First-principles data

* Ca3ZnAlAs4 (C2): DFT (r2SCAN) volume per atom 24 A^3/atom
* Sr4FeBe(CN)4 (C2/m): DFT (r2SCAN) volume per atom 17 A^3/atom
* Cu2HgAlS4 (I-42m): DFT (r2SCAN) volume per atom 20 A^3/atom
* LaAcBiI5 (C2/m): r2SCAN+D4 volume per atom 41 A^3/atom